[PBE0-D3(BJ)] gas-phase reaction GeH3(CF3) → GeH3 + CF3: bond dissociation enthalpy at 298 K = 302.7 kJ/mol, reaction entropy at 298 K and 1 bar = 168 J/(mol K)